First-principles data

With PBE0, we obtain for RbKAl2F8 in Cmmm (remark: doubtful: it includes the strain energy of another functional's geometry) an energy of mixing from KAlF4 and RbAlF4 in the P4/mbm structure of 1.263 meV/atom.